Simulation summary

V_O in amorphous In-Ga-O (In:Ga = 2:1 at. ratio), 180-atom model no. 7 by HSE06 (relaxed in HSE06) + transition-state theory with r2SCAN prefactors (remark: a learned potential made the glass; not checked against measurements; corrected for the glass's own relaxation) => log₁₀(D₀ / cm² s⁻¹) for charge state +2, 100–400 °C -0.8
fluorinated monoclinic HfO2(-111), with 18.3 F per nm², reaction Hf* + F* + CF3COOH(g) → Hf(CF3COO)* + HF(g) at a top Hf atom (originally bonded to 6 F; already out on the surface, 6.3 Å from its lattice site), in a rebuilt form of the surface, 1.31 nm² cell by r2SCAN+rVV10 (remark: not checked against measurements; the surface has many rebuilt forms, and lower ones may exist; the surface is metastable, as it has a lower form) => ΔE of ligand uptake -0.38 eV
MgO, oxygen-vacancy-assisted migration of oxygen-site sulfur, path: the lowest for long-range travel, charge +2 by HSE06 hybrid DFT (remark: not checked against measurements) => diffusion barrier 2.42 eV, migration volume ΔV_m = ∂E_m/∂P 6.4 Å3, strain derivative of the migration barrier for biaxial strain in the (001) plane (tensile positive), minimum over orientations -97 meV/%, strain derivative of the migration barrier for biaxial strain in the (001) plane (tensile positive), maximum over orientations -87 meV/%, (∂E_m/∂ε)_min over orientations, uniaxial stress along [110], tension positive -141 meV/%, max. dE_m/dε over orientations (uniaxial stress ∥ [110], tensile ε > 0) 48 meV/%
zinc-blende SiGe [F-43m], S on Si's site, an ordered alloy, charge +1, spin 1/2, about Td symmetry, nucleus: Si with 4 Ge at 2.39 to 2.41 Å, 2.39 Å from the atom with the most spin, mean of 12 alike by PBEsol on HSE06 geometries => Voronoi spin population of the atom 0.011 electrons
single oxygen vacancy flanked by 2 N that substitute for 2 O, near the interface of amorphous Al2O3 on amorphous InGaZnO4, depth in a-InGaZnO4 = 2.4 Å, relative to interface 1 by HSE06 hybrid DFT (remark: one site in one model; involves a charge at which two N have bonded as N2 or its anion; the defect moves or rebonds away from this site; this method missed its lab check) => isotropic HFCC (14N) of the atom with the largest spin population, charge state +5 25.6 MHz
(0001) surface of GaN with an Cl : top-Ga ratio of 3 : 4, ligand transfer Cl* + H(Me2amd) → Me2amd* + HCl (Me2amd = N,N'-dimethylacetamidinate), which hands Me2amd to a top Ga atom (originally bonded to 3 N and 2 Cl), simulation cell with a 1.05 nm² cross-section parallel to the surface by r2SCAN+rVV10 (remark: the polar slab has an unscreened field) => length of the newly formed N-Ga bond in the product 1.92 Å
AlN, carbon interstitial defect (C_i), charge +1, Cs symmetry, local vibrational mode: the only one, mainly a stretch of N-C by RPBE at r2SCAN's lattice => harm. freq. 1713 cm-1
In-Ga-Zn oxide (amorphous, 5:1:3 metal atomic ratio), O atom (neighbours Ga at 1.89 Å (which has 4 O), Zn at 1.92 Å (4 O), Zn at 2.04 Å (4 O); 3.27 Å from the defect) at interstitial H (charge -1; as H on metal; nearest metals In at 1.8 Å, In at 1.9 Å, Zn at 2.7 Å, Zn at 3.4 Å and In at 3.4 Å) by HSE06 on r2SCAN geometries (remark: such values missed their lab check; a learned potential made the glass; usually not the lowest form at this charge; includes a lasting rearrangement of the glass) => nuclear quadrupole coupling constant C_Q of ¹⁷O 4.26 MHz, quadrupolar asymmetry parameter η_Q 0.48